Relaxed structures from a DFT study of interstitial Fe in HfZrO4 (P21)

They can include metastable forms and reference structures, such as a clean host or a free molecule. Learned potentials proposed many of the starting structures, and made any amorphous part.

A periodic cell (FeHf16O64Zr16, charge +1, atomic moments summing to 2.9 μB), relaxed in r2SCAN with forces of up to 0.11 eV/Å left:
97
Lattice="-0.0046 0 10.5321 10.0993 0 5.2652 -0.0023 10.1551 5.266" pbc="T T T"
O 2.194 0.764 1.942
Zr 1.005 2.584 2.485
O 2.736 3.401 3.477
O 5.213 1.268 3.813
O 0.169 1.27 3.873
O 0.192 6.357 3.879
O 0.15 3.833 4.081
O 7.892 0.764 4.542
O 2.856 0.737 4.579
O 2.856 5.874 4.584
Hf 3.873 2.537 5.144
Hf 1.19 0.003 5.444
Hf 1.189 5.08 5.441
O 7.237 3.263 5.938
O 2.194 3.289 5.992
O 2.249 8.425 6.011
O 4.871 1.26 6.439
O 9.893 1.285 6.478
O 4.865 6.345 6.471
O 4.864 3.803 6.666
O 2.163 0.723 7.191
O 7.218 0.695 7.179
O 2.165 5.806 7.184
O 7.203 5.769 7.188
Zr 6.259 2.548 7.71
Zr 1.165 2.555 7.731
Zr 1.177 7.624 7.736
Zr 6.272 7.598 7.745
Zr 3.882 5.11 8.05
Zr 8.906 5.115 8.083
Zr 3.888 10.02 8.097
O 7.965 3.235 8.591
O 2.877 3.284 8.582
O 7.97 8.323 8.616
O 2.888 8.262 8.653
O 0.183 1.277 9.143
O 5.233 1.26 9.065
O 5.243 6.347 9.145
O 0.208 6.352 9.148
O 0.218 3.815 9.337
O 5.284 3.818 9.296
O 0.211 8.892 9.337
O 5.258 8.867 9.353
O 2.852 0.739 9.796
O 7.898 0.744 9.822
O 2.875 5.787 9.849
O 7.892 5.833 9.834
Hf 3.895 2.519 10.191
Hf 8.917 2.54 10.374
Hf 3.883 7.59 10.395
Hf 8.949 7.631 10.37
Hf 1.19 0.024 10.71
Hf 1.191 5.083 10.711
Hf 6.229 5.079 10.704
Hf 6.241 10.154 10.697
O 7.249 3.288 11.223
O 7.277 8.368 11.241
O 2.216 3.246 11.277
O 2.223 8.37 11.258
O 4.908 1.262 11.664
O 9.91 1.279 11.735
O 9.917 6.362 11.74
O 4.868 6.339 11.76
O 9.91 3.822 11.937
O 4.891 8.87 11.936
O 9.938 8.903 11.934
O 4.852 3.793 11.956
O 7.247 0.711 12.44
O 2.17 5.803 12.453
O 7.22 5.787 12.455
Fe 3.568 2.317 12.694
Zr 6.324 2.524 12.997
Zr 1.192 7.63 13.013
Zr 6.263 7.629 13.002
Zr 8.944 0.003 13.333
Zr 8.936 5.111 13.341
Zr 3.867 10.133 13.293
Zr 8.906 10.147 13.335
Zr 3.878 5.18 13.377
O 7.967 3.277 13.879
O 2.916 8.307 13.884
O 7.968 8.313 13.883
O 5.262 6.369 14.42
O 5.202 3.815 14.595
O 0.222 8.901 14.614
O 5.261 8.893 14.6
O 7.914 5.814 15.108
Hf 8.925 2.551 15.615
Hf 8.951 7.615 15.645
Hf 3.894 7.643 15.65
Hf 6.223 5.071 15.957
Hf 6.251 10.132 15.954
O 7.278 8.353 16.507
O 9.918 6.358 17.015
O 9.87 3.842 17.174
O 4.914 8.86 17.209
O 9.934 8.891 17.21

A periodic cell (FeHf32O128Zr32, charge +2), relaxed in r2SCAN:
193
Lattice="10.1016 -10.1551 -0.0009 -10.1016 -10.1551 0.0009 -10.097 0 -10.5312" pbc="T T T"
Hf -13.984 -15.212 -10.369
Hf -13.945 -10.17 -10.371
Hf -8.918 -10.146 -10.387
Hf -3.869 -10.145 -10.388
Hf -13.954 -5.058 -10.376
Hf -8.926 -5.06 -10.376
Hf -8.943 -15.153 -10.33
Hf -18.919 -10.372 -10.331
O -12.955 -6.872 -9.865
O -7.895 -6.862 -9.869
O -7.789 -16.96 -9.817
O -12.949 -11.952 -9.839
O -7.897 -11.954 -9.839
O -2.815 -11.907 -9.8
O -2.859 -6.827 -9.832
O -7.856 -1.914 -9.77
O -9.913 -18.854 -9.745
O -10.282 -8.87 -9.381
O -5.241 -13.954 -9.345
O -10.308 -13.931 -9.328
O -15.315 -8.888 -9.338
O -5.203 -8.879 -9.349
O -10.295 -3.766 -9.329
O -5.247 -3.805 -9.332
O -10.286 -6.325 -9.162
O -10.244 -16.482 -9.082
O -5.195 -16.488 -9.138
O -15.328 -11.424 -9.14
O -10.274 -11.409 -9.15
O -5.217 -11.414 -9.145
O -0.141 -11.36 -9.09
O -5.231 -6.336 -9.144
O -2.768 -9.35 -8.691
O -7.915 -19.671 -8.573
O -12.993 -14.52 -8.616
O -7.935 -14.5 -8.614
O -2.886 -14.507 -8.633
O -12.982 -9.439 -8.635
O -7.923 -9.438 -8.648
O -7.967 -4.406 -8.594
Zr -13.962 -12.692 -8.058
Zr -8.92 -12.67 -8.068
Zr -3.899 -12.698 -8.079
Zr -13.95 -7.613 -8.065
Zr -8.908 -7.596 -8.103
Zr -3.867 -7.582 -8.073
Zr -8.899 -17.79 -8.043
Zr -8.904 -2.557 -8.005
Zr -11.28 -10.147 -7.772
Zr -6.233 -10.14 -7.762
Zr -11.277 -5.059 -7.761
Zr -11.282 -15.228 -7.737
Zr -6.232 -15.222 -7.738
Zr -16.312 -10.157 -7.721
Zr -1.27 -10.25 -7.674
Zr -6.238 -5.071 -7.744
O -7.197 -17.061 -7.216
O -12.256 -11.991 -7.199
O -7.215 -11.967 -7.189
O -2.185 -12.011 -7.154
O -12.252 -6.891 -7.234
O -7.18 -6.921 -7.232
O -2.165 -6.892 -7.191
O -7.206 -1.824 -7.163
O -9.919 -8.892 -6.758
O 0.112 -8.911 -6.796
O -9.913 -13.973 -6.674
O -4.869 -13.964 -6.683
O -14.97 -8.877 -6.674
O -4.846 -8.888 -6.701
O -9.933 -3.812 -6.658
O -4.87 -3.805 -6.663
O -9.89 -16.526 -6.456
O -4.852 -16.494 -6.483
O -14.946 -11.423 -6.464
O -9.911 -11.438 -6.49
O -4.856 -11.426 -6.477
O -9.891 -6.343 -6.506
O -4.845 -6.337 -6.476
O 0.177 -11.454 -6.425
O -7.245 -14.495 -5.98
O -2.198 -14.506 -5.976
O -12.32 -9.4 -6.017
O -7.24 -9.399 -6.011
O -2.226 -9.427 -5.966
O 2.833 -9.388 -5.972
O -7.265 -4.308 -5.988
O -2.206 -4.331 -5.966
Hf -11.298 -7.612 -5.506
Hf -6.191 -7.617 -5.482
Hf -1.179 -7.618 -5.459
Hf -6.221 -17.764 -5.446
Hf -11.282 -12.703 -5.448
Hf -6.221 -12.704 -5.449
Hf -1.187 -12.716 -5.394
Hf -6.213 -2.537 -5.433
Hf -8.9 -10.195 -5.179
Hf -8.929 -15.231 -5.107
Hf -3.877 -15.233 -5.115
Hf -3.895 -10.16 -5.1
Hf 1.192 -10.179 -5.101
Hf -13.972 -10.145 -5.112
Hf -3.877 -5.069 -5.097
Hf -8.938 -5.046 -5.138
O -7.857 -6.817 -4.657
O -2.86 -17.033 -4.599
O -7.887 -11.971 -4.567
O 2.206 -11.957 -4.556
O -2.862 -11.948 -4.56
O -2.854 -6.875 -4.583
O 2.214 -6.86 -4.576
O -2.83 -1.777 -4.562
O -10.269 -8.909 -4.24
O -5.234 -13.954 -4.074
O -0.193 -13.957 -4.055
O -5.239 -8.88 -4.09
O -0.176 -8.888 -4.128
O 4.857 -8.876 -4.079
O -5.262 -3.812 -4.056
O -0.195 -3.804 -4.072
O -5.231 -16.492 -3.882
O -0.225 -16.485 -3.933
O -10.259 -11.429 -3.875
O -5.253 -11.415 -3.86
O 4.88 -11.42 -3.871
O -5.255 -6.355 -3.855
O -0.185 -6.347 -3.878
O -0.18 -11.43 -3.849
O -2.872 -19.567 -3.381
O -7.938 -14.507 -3.353
O -2.875 -14.509 -3.361
O 2.145 -14.547 -3.354
O 2.159 -9.455 -3.353
O -7.902 -9.444 -3.435
O -2.894 -9.443 -3.357
O -2.896 -4.366 -3.352
Zr -8.936 -7.634 -3.083
Zr -3.882 -17.753 -2.831
Zr -8.915 -12.687 -2.807
Zr -3.866 -12.675 -2.807
Zr 1.19 -12.684 -2.791
Zr -3.844 -7.604 -2.829
Zr 1.19 -7.606 -2.822
Zr -3.869 -2.529 -2.805
Zr -6.239 -15.233 -2.484
Zr -1.201 -15.209 -2.481
Zr -11.293 -10.164 -2.538
Zr -6.227 -10.13 -2.504
Zr -1.179 -10.143 -2.488
Zr 3.872 -10.141 -2.481
Zr -1.171 -5.063 -2.488
Zr -6.249 -5.049 -2.478
O -2.168 -17.024 -1.948
O -2.161 -11.978 -1.928
O 2.903 -11.984 -1.932
O -2.157 -6.894 -1.942
O 2.904 -6.913 -1.945
O -2.171 -1.812 -1.924
O -7.273 -11.871 -1.849
O -7.343 -6.995 -1.839
O -9.954 -8.82 -1.68
O 0.179 -13.973 -1.398
O -4.873 -13.95 -1.415
O -4.883 -8.873 -1.413
O 0.178 -8.878 -1.444
O 5.249 -8.88 -1.424
O -4.882 -3.801 -1.415
O 0.181 -3.791 -1.41
O -4.853 -16.489 -1.214
O -9.934 -11.409 -1.195
O -4.86 -11.408 -1.222
O 0.2 -11.423 -1.212
O 5.257 -11.417 -1.205
O -4.858 -6.321 -1.238
O 0.202 -6.33 -1.223
O 0.218 -16.529 -1.116
O -2.206 -14.481 -0.716
O 2.838 -14.481 -0.72
O -2.201 -9.409 -0.723
O 2.863 -9.41 -0.718
O 7.91 -9.4 -0.742
O -7.318 -9.296 -0.66
O -2.202 -4.307 -0.717
O 2.85 -4.319 -0.722
Fe 1.428 -18 -0.615
Hf -1.294 -17.77 -0.215
Hf -6.178 -12.713 -0.186
Hf -1.177 -12.678 -0.183
Hf 3.873 -12.684 -0.184
Hf -1.167 -7.604 -0.196
Hf 3.881 -7.611 -0.185
Hf -1.189 -2.533 -0.181
Hf -6.06 -7.584 -0.142

A periodic cell (FeHf32O128Zr32, charge +4, atomic moments summing to 1.9 μB), relaxed in r2SCAN:
193
Lattice="10.1016 -10.1551 -0.0009 -10.1016 -10.1551 0.0009 -10.097 0 -10.5312" pbc="T T T"
Hf -9.165 -15.17 -10.401
Hf -19.101 -10.201 -10.359
Hf -13.931 -10.162 -10.367
Hf -8.914 -10.149 -10.359
Hf -3.859 -10.147 -10.364
Hf -13.773 -5.136 -10.352
Hf -8.924 -5.08 -10.358
Hf -13.975 -15.223 -10.341
O -7.709 -16.773 -9.902
Fe -6.459 -15.458 -9.914
O -7.885 -11.958 -9.821
O -12.933 -11.911 -9.818
O -2.835 -11.95 -9.817
O -12.962 -6.882 -9.775
O -7.91 -6.878 -9.822
O -2.82 -6.864 -9.805
O -7.884 -1.754 -9.802
O -5.333 -14.062 -9.497
O -15.258 -8.864 -9.357
O -10.298 -13.925 -9.282
O -10.299 -8.883 -9.344
O -5.24 -8.907 -9.337
O -0.172 -8.876 -9.301
O -10.303 -3.801 -9.325
O -5.244 -3.793 -9.319
O -5.224 -11.481 -9.153
O -10.204 -16.489 -9.116
O -15.321 -11.402 -9.137
O -10.262 -11.412 -9.128
O -0.166 -11.416 -9.126
O -5.215 -6.351 -9.091
O -10.303 -6.349 -9.116
O -7.748 -19.304 -8.866
O -5.232 -16.397 -8.811
O -7.774 -14.638 -8.7
O -12.984 -14.504 -8.599
O -2.917 -14.501 -8.624
O -7.944 -9.452 -8.618
O -12.959 -9.421 -8.618
O -2.88 -9.444 -8.623
O -7.95 -4.376 -8.599
Zr -8.914 -7.609 -8.062
Zr -3.866 -7.615 -8.051
Zr -8.905 -2.558 -8.051
Zr -8.94 -17.757 -7.992
Zr -13.977 -12.685 -8.048
Zr -3.817 -12.67 -8.047
Zr -8.913 -12.641 -8.043
Zr -13.946 -7.643 -7.984
Zr -6.234 -10.157 -7.758
Zr -11.317 -15.223 -7.694
Zr -16.325 -10.152 -7.744
Zr -11.275 -10.147 -7.735
Zr -1.185 -10.141 -7.739
Zr -11.263 -5.065 -7.706
Zr -6.234 -5.077 -7.72
Zr -6.238 -15.26 -7.347
O -12.251 -11.978 -7.185
O -7.192 -12.011 -7.182
O -2.171 -11.969 -7.182
O -12.287 -6.863 -7.151
O -7.211 -6.914 -7.182
O -2.152 -6.907 -7.18
O -7.222 -1.78 -7.188
O -7.271 -17.044 -7.076
O -9.886 -13.98 -6.684
O -15.004 -8.896 -6.674
O -9.927 -8.884 -6.673
O -4.864 -8.904 -6.704
O 0.218 -8.888 -6.693
O -9.923 -3.807 -6.659
O -4.863 -3.813 -6.669
O -4.83 -13.953 -6.613
O -14.955 -11.418 -6.481
O -9.88 -11.434 -6.489
O -4.845 -11.428 -6.499
O 0.183 -11.422 -6.468
O -9.91 -6.338 -6.461
O -9.921 -16.507 -6.428
O -4.874 -6.36 -6.397
O -4.897 -16.536 -6.275
O -2.2 -14.486 -5.962
O -12.329 -9.376 -5.989
O -7.251 -9.42 -6.004
O -2.177 -9.409 -5.993
O 2.812 -9.42 -6.029
O -7.273 -4.302 -5.973
O -2.193 -4.336 -5.96
O -7.312 -14.414 -5.854
Hf -11.271 -12.687 -5.443
Hf -6.2 -12.651 -5.394
Hf -1.164 -12.705 -5.422
Hf -6.24 -7.657 -5.446
Hf -11.276 -7.611 -5.423
Hf -1.158 -7.631 -5.43
Hf -6.211 -2.543 -5.439
Hf -6.26 -17.836 -5.34
Hf -3.846 -10.189 -5.164
Hf -13.956 -10.176 -5.091
Hf -8.933 -10.153 -5.113
Hf 1.179 -10.179 -5.096
Hf -8.922 -5.077 -5.097
Hf -3.865 -5.088 -5.078
Hf -8.977 -15.244 -5.037
Hf -3.838 -15.238 -5.02
O -2.838 -11.973 -4.568
O 2.206 -11.955 -4.557
O -2.809 -6.89 -4.56
O -7.849 -6.823 -4.552
O -2.836 -1.789 -4.576
O -2.817 -17.005 -4.514
O -7.861 -11.903 -4.542
O 2.19 -6.863 -4.522
O -0.185 -13.961 -4.057
O -10.301 -8.89 -4.079
O -5.207 -8.931 -4.132
O -0.18 -8.898 -4.071
O 4.871 -8.916 -4.057
O -5.262 -3.854 -4.1
O -0.206 -3.803 -4.062
O -5.252 -13.968 -4.035
O -0.167 -16.498 -3.861
O 4.866 -11.452 -3.872
O -10.269 -11.428 -3.886
O -5.195 -11.442 -3.901
O -0.175 -11.431 -3.865
O -5.229 -16.523 -3.769
O -0.208 -6.361 -3.823
O -5.134 -6.392 -3.707
O -2.843 -9.485 -3.405
O -7.929 -9.424 -3.406
O 2.192 -9.419 -3.378
O -2.874 -4.344 -3.361
O -2.884 -19.604 -3.346
O -7.976 -14.555 -3.301
O -2.883 -14.507 -3.306
O 2.154 -14.523 -3.3
Zr -3.752 -7.748 -2.872
Zr -3.865 -17.769 -2.762
Zr -8.899 -12.702 -2.799
Zr -3.865 -12.682 -2.779
Zr 1.183 -12.679 -2.818
Zr -8.933 -7.628 -2.824
Zr 1.197 -7.605 -2.777
Zr -3.866 -2.551 -2.807
Zr -6.243 -10.2 -2.589
Zr -1.198 -15.243 -2.477
Zr -11.287 -10.165 -2.498
Zr -1.133 -10.17 -2.469
Zr 3.884 -10.137 -2.485
Zr -6.256 -5.132 -2.525
Zr -1.178 -5.039 -2.47
Zr -6.236 -15.214 -2.429
O -7.157 -12.06 -1.968
O -2.157 -17.059 -1.901
O -2.158 -11.963 -1.902
O 2.886 -11.98 -1.923
O -7.238 -7.022 -1.939
O 2.874 -6.897 -1.882
O -2.157 -1.824 -1.924
O -2.369 -6.736 -1.787
O -4.954 -8.791 -1.457
O -4.928 -3.813 -1.487
O 0.167 -13.951 -1.396
O -4.847 -13.944 -1.373
O -9.915 -8.895 -1.399
O 0.169 -8.879 -1.398
O 5.23 -8.881 -1.397
O 0.187 -3.803 -1.395
O 0.171 -16.512 -1.18
O -9.894 -11.431 -1.218
O -4.843 -11.371 -1.226
O 0.199 -11.418 -1.204
O 5.272 -11.397 -1.223
O 0.136 -6.348 -1.193
O -4.863 -16.495 -1.148
O -7.319 -9.63 -0.836
O -2.251 -9.336 -0.777
O -2.174 -14.489 -0.67
O 2.762 -14.471 -0.666
O 2.855 -9.432 -0.715
O 7.907 -9.416 -0.707
O -5.361 -6.13 -0.67
O -2.179 -4.263 -0.718
O 2.85 -4.321 -0.666
Hf -1.209 -17.806 -0.171
Hf -6.216 -12.675 -0.169
Hf -1.198 -12.666 -0.168
Hf 3.897 -12.573 -0.231
Hf -6.408 -8.015 -0.183
Hf -1.162 -7.617 -0.15
Hf 3.873 -7.618 -0.151
Hf -1.156 -2.516 -0.176

A periodic cell (FeHf32O128Zr32, atomic moments summing to 2.1 μB), relaxed in r2SCAN:
193
Lattice="10.1016 -10.1551 -0.0009 -10.1016 -10.1551 0.0009 -10.097 0 -10.5312" pbc="T T T"
Hf -13.996 -15.223 -10.354
Hf -9.148 -15.192 -10.361
Hf -13.978 -10.155 -10.365
Hf -19.034 -10.148 -10.359
Hf -8.931 -10.137 -10.355
Hf -13.988 -5.104 -10.38
Hf -8.937 -5.065 -10.353
Hf -3.872 -10.131 -10.349
Fe -6.614 -15.388 -10.031
O -7.904 -17.008 -9.856
O -12.973 -11.952 -9.822
O -7.89 -11.91 -9.801
O -2.854 -11.94 -9.826
O -12.926 -6.88 -9.827
O -7.903 -6.864 -9.825
O -2.868 -6.88 -9.837
O -7.907 -1.789 -9.825
O -10.378 -13.921 -9.298
O -5.299 -13.935 -9.302
O -15.335 -8.883 -9.336
O -10.297 -8.87 -9.328
O -5.247 -8.868 -9.325
O -0.193 -8.864 -9.331
O -10.309 -3.792 -9.326
O -5.261 -3.795 -9.321
O -10.327 -16.48 -9.138
O -5.209 -16.493 -9.118
O -15.341 -11.417 -9.121
O -10.284 -11.407 -9.124
O -5.227 -11.398 -9.13
O -0.185 -11.411 -9.123
O -10.283 -6.331 -9.124
O -5.243 -6.334 -9.124
O -7.942 -19.579 -8.61
O -13.027 -14.535 -8.59
O -7.985 -14.526 -8.623
O -2.915 -14.515 -8.614
O -12.994 -9.45 -8.604
O -7.946 -9.428 -8.603
O -2.887 -9.433 -8.606
O -7.954 -4.361 -8.602
Zr -8.918 -17.743 -8.074
Zr -8.915 -12.671 -8.053
Zr -3.865 -12.68 -8.06
Zr -13.958 -7.619 -8.065
Zr -8.923 -7.592 -8.057
Zr -3.877 -7.593 -8.06
Zr -8.924 -2.524 -8.055
Zr -13.983 -12.68 -8.048
Zr -11.321 -15.208 -7.698
Zr -16.341 -10.142 -7.732
Zr -11.283 -10.14 -7.73
Zr -6.242 -10.13 -7.726
Zr -1.179 -10.139 -7.732
Zr -11.297 -5.06 -7.736
Zr -6.244 -5.061 -7.727
Zr -6.226 -15.226 -7.566
O -7.212 -17.064 -7.161
O -12.264 -11.982 -7.184
O -7.209 -11.979 -7.174
O -2.163 -11.983 -7.184
O -12.264 -6.906 -7.183
O -7.21 -6.902 -7.186
O -2.158 -6.906 -7.188
O -7.215 -1.823 -7.179
O -9.93 -13.951 -6.657
O -14.976 -8.88 -6.669
O -9.924 -8.876 -6.666
O -4.871 -8.872 -6.671
O 0.189 -8.872 -6.675
O -9.929 -3.799 -6.667
O -4.88 -3.798 -6.656
O -4.837 -13.939 -6.605
O -9.907 -16.488 -6.471
O -14.962 -11.417 -6.458
O -9.91 -11.414 -6.46
O -4.86 -11.406 -6.468
O 0.187 -11.413 -6.455
O -9.915 -6.334 -6.466
O -4.853 -6.333 -6.472
O -4.851 -16.505 -6.425
O -2.197 -14.499 -5.955
O -12.309 -9.408 -5.962
O -7.253 -9.412 -5.962
O -2.197 -9.408 -5.969
O 2.85 -9.421 -5.957
O -7.258 -4.329 -5.963
O -2.216 -4.325 -5.955
O -7.28 -14.444 -5.924
Hf -6.232 -17.784 -5.411
Hf -11.282 -12.682 -5.429
Hf -6.221 -12.659 -5.41
Hf -1.173 -12.694 -5.427
Hf -11.277 -7.606 -5.435
Hf -6.224 -7.602 -5.43
Hf -1.164 -7.612 -5.44
Hf -6.227 -2.536 -5.42
Hf -8.956 -15.222 -5.079
Hf -3.875 -15.22 -5.072
Hf -13.98 -10.153 -5.093
Hf -3.87 -10.156 -5.103
Hf 1.173 -10.158 -5.088
Hf -8.932 -10.144 -5.096
Hf -8.925 -5.075 -5.088
Hf -3.906 -5.066 -5.08
O -2.845 -17.018 -4.551
O -2.858 -11.968 -4.566
O -7.904 -11.937 -4.55
O -7.922 -6.89 -4.579
O -2.839 -6.861 -4.581
O 2.203 -6.859 -4.56
O -2.856 -1.791 -4.559
O 2.197 -11.958 -4.549
O -0.203 -13.963 -4.061
O -10.305 -8.878 -4.066
O -5.242 -8.889 -4.08
O -0.193 -8.881 -4.068
O 4.861 -8.875 -4.062
O -0.213 -3.796 -4.057
O -5.268 -13.953 -4.042
O -5.25 -3.792 -4.048
O -0.192 -16.499 -3.864
O -10.29 -11.417 -3.862
O -5.235 -11.419 -3.863
O 4.865 -11.409 -3.855
O -5.244 -6.343 -3.888
O -0.179 -6.335 -3.872
O -5.238 -16.493 -3.847
O -0.174 -11.429 -3.845
O -2.877 -9.478 -3.359
O 2.162 -9.422 -3.35
O -2.898 -19.597 -3.339
O -7.968 -14.528 -3.325
O -2.915 -14.517 -3.33
O 2.156 -14.545 -3.342
O -7.956 -9.449 -3.347
O -2.906 -4.374 -3.333
Zr -3.877 -17.754 -2.793
Zr -8.931 -12.683 -2.788
Zr -3.886 -12.676 -2.787
Zr 1.201 -12.711 -2.784
Zr -8.928 -7.616 -2.81
Zr -3.835 -7.623 -2.843
Zr 1.179 -7.594 -2.797
Zr -3.882 -2.536 -2.795
Zr -6.249 -15.216 -2.457
Zr -1.215 -15.229 -2.486
Zr -6.25 -10.156 -2.474
Zr -11.292 -10.149 -2.47
Zr -1.173 -10.144 -2.465
Zr 3.868 -10.11 -2.473
Zr -1.195 -5.075 -2.46
Zr -6.23 -5.125 -2.384
O -7.184 -6.964 -1.964
O -2.09 -6.953 -1.96
O -2.173 -17.063 -1.919
O -7.214 -11.997 -1.922
O -2.176 -11.974 -1.918
O 2.885 -11.915 -1.921
O 2.892 -6.911 -1.921
O -2.166 -1.83 -1.924
O -4.881 -13.956 -1.393
O 0.098 -13.951 -1.404
O -9.931 -8.882 -1.406
O -4.863 -8.925 -1.43
O 0.194 -8.884 -1.401
O 5.232 -8.862 -1.394
O -4.9 -3.781 -1.369
O 0.17 -3.8 -1.397
O -4.654 -6.44 -1.308
O -4.866 -16.486 -1.194
O 0.165 -16.5 -1.211
O -9.915 -11.418 -1.194
O -4.866 -11.431 -1.193
O 0.194 -11.423 -1.188
O 5.257 -11.383 -1.207
O 0.211 -6.334 -1.197
O 2.646 -14.291 -0.793
O -2.225 -14.49 -0.691
O -7.267 -9.433 -0.715
O -2.195 -9.425 -0.694
O 2.854 -9.403 -0.69
O 7.897 -9.413 -0.7
O -2.215 -4.332 -0.711
O 2.84 -4.334 -0.69
Hf -1.203 -17.784 -0.172
Hf -6.237 -12.689 -0.161
Hf -1.212 -12.657 -0.175
Hf 3.879 -12.579 -0.183
Hf -6.169 -7.654 -0.245
Hf -1.168 -7.612 -0.178
Hf 3.869 -7.6 -0.161
Hf -1.188 -2.536 -0.171
